DFT results

Compound	Symmetry	Case	Theory	Remark	Result
FePtNi3	I4mm	-	GGA-PBE	-	D(E) averaged from about 0.2 eV below to about 0.2 eV above EF 1.314 states/eV per atom; spin polarization P close to the Fermi level -67.49 %; maximum site-projected spin moment 2.755 Bohr magnetons
CoAl3	Pm-3m	-	r²SCAN	-	D(E) averaged from about 0.2 eV below to about 0.2 eV above EF 0.328 states/eV per atom
Zr2Pt2S4Te3Se	-	sheet	WC	doubtful	D(E) averaged from about 0.2 eV below to about 0.2 eV above EF 0.305 states/eV per atom
Ga4Sb3As	P-43m	+2% uniaxial strain parallel to [001]	PBE+D3(BJ)	-	D(E) averaged from about 0.2 eV below to about 0.2 eV above EF 0.022 states/eV per atom